Calculated properties

1. Mo (space group Im-3m, No. 229), suspended 0.44 nm diameter [100]-oriented nanowire, 3 atoms/cell: r2SCAN (remark: partly reconstructed from the ideal cut; magnetic here, unlike the bulk, perhaps spuriously) average change in bond distances from the unrelaxed bulk cut to the optimized geometry -6.1 %, maximum internuclear distance across the wire 2.1 Å
2. Mo3Al (space group Pm-3n, No. 223), suspended 0.42 nm diameter [111]-oriented nanowire, Al2Mo6 per period, 8 atoms in total: r2SCAN (remark: partly reconstructed from the ideal cut; magnetic here, unlike the bulk, perhaps spuriously) average change in bond distances from the unrelaxed bulk cut to the optimized geometry -3.9 %, maximum internuclear distance across the wire 3.4 Å
3. CoSi2 (space group Fm-3m), free-standing 1.04 nm diameter [100] nanowire, 36 atoms per repeat, as Co12Si24: r2SCAN (remark: magnetic here, unlike the bulk, perhaps spuriously) average change in bond distances from the unrelaxed bulk cut to the optimized geometry -0.4 %, maximum internuclear distance across the wire 10.1 Å
4. Mo2N (space group I41/amd), free-standing 0.57 nm diameter [100] nanowire, 9 atoms per repeat, as Mo6N3: r2SCAN (remark: partly reconstructed from the ideal cut; magnetic here, unlike the bulk, perhaps spuriously) average change in bond distances from the unrelaxed bulk cut to the optimized geometry 2.9 %, maximum internuclear distance across the wire 4.4 Å
5. CuAl2 (space group I4/mcm, No. 140), suspended 0.49 nm diameter [110]-oriented nanowire, Al7Cu4 per period, 11 atoms in total: r2SCAN (remark: partly reconstructed from the ideal cut) average change in bond distances from the unrelaxed bulk cut to the optimized geometry 0.2 %, maximum internuclear distance across the wire 3.8 Å
6. NiSi (space group Pnma, No. 62), suspended 1.5 nm diameter [100]-oriented nanowire, Ni38Si38 per period, 76 atoms in total: r2SCAN average change in bond distances from the unrelaxed bulk cut to the optimized geometry -1.1 %, maximum internuclear distance across the wire 15.0 Å
7. Ta (space group Im-3m), free-standing 1.24 nm diameter [111] nanowire, 19 atoms per repeat: r2SCAN (remark: magnetic here, unlike the bulk, perhaps spuriously) average change in bond distances from the unrelaxed bulk cut to the optimized geometry -2.2 %, maximum internuclear distance across the wire 10.3 Å
8. Ru (space group P63/mmc), free-standing 0.49 nm diameter [0001] nanowire, 6 atoms per repeat: r2SCAN (remark: magnetic here, unlike the bulk, perhaps spuriously) average change in bond distances from the unrelaxed bulk cut to the optimized geometry -4.5 %, maximum internuclear distance across the wire 2.8 Å
9. MoP (space group P-6m2), free-standing 0.44 nm diameter [10-10] nanowire, 6 atoms per repeat, as Mo3P3: r2SCAN (remark: partly reconstructed from the ideal cut; magnetic here, unlike the bulk, perhaps spuriously) average change in bond distances from the unrelaxed bulk cut to the optimized geometry -2.5 %, maximum internuclear distance across the wire 3.3 Å
10. RhAl (space group Pm-3m), free-standing 0.44 nm diameter [111] nanowire, 6 atoms per repeat, as Al3Rh3: r2SCAN (remark: magnetic here, unlike the bulk, perhaps spuriously) average change in bond distances from the unrelaxed bulk cut to the optimized geometry -4.0 %, maximum internuclear distance across the wire 2.3 Å
11. CoAl (space group Pm-3m), free-standing 1.74 nm diameter [100] nanowire, 60 atoms per repeat, as Al30Co30: PBEsol average change in bond distances from the unrelaxed bulk cut to the optimized geometry -0.3 %, maximum internuclear distance across the wire 17.0 Å
12. Rh (space group Fm-3m, No. 225), suspended 0.8 nm diameter [111]-oriented nanowire, 24 atoms/cell: r2SCAN (remark: magnetic here, unlike the bulk, perhaps spuriously) average change in bond distances from the unrelaxed bulk cut to the optimized geometry -2.3 %, maximum internuclear distance across the wire 7.4 Å
13. TiSi2 (space group Fddd, No. 70), suspended 0.75 nm diameter [100]-oriented nanowire, bulk lattice parameters ordered a < b < c, periodic unit Ti5Si10 with 15 atoms: r2SCAN (remark: partly reconstructed from the ideal cut) average change in bond distances from the unrelaxed bulk cut to the optimized geometry 1.9 %, maximum internuclear distance across the wire 6.6 Å
14. TaAs (space group I41md, No. 109), suspended 0.62 nm diameter [100]-oriented nanowire, Ta3As3 per period, 6 atoms in total: r2SCAN average change in bond distances from the unrelaxed bulk cut to the optimized geometry 0.9 %, maximum internuclear distance across the wire 3.9 Å
15. MoSi2 (space group I4/mmm, No. 139), suspended 0.8 nm diameter [100]-oriented nanowire, Mo4Si8 per period, 12 atoms in total: r2SCAN average change in bond distances from the unrelaxed bulk cut to the optimized geometry -2.2 %, maximum internuclear distance across the wire 6.7 Å
16. RuSi (space group Pm-3m), free-standing 0.93 nm diameter [100] nanowire, 16 atoms per repeat, as Ru8Si8: r2SCAN (remark: magnetic here, unlike the bulk, perhaps spuriously) average change in bond distances from the unrelaxed bulk cut to the optimized geometry -1.8 %, maximum internuclear distance across the wire 8.4 Å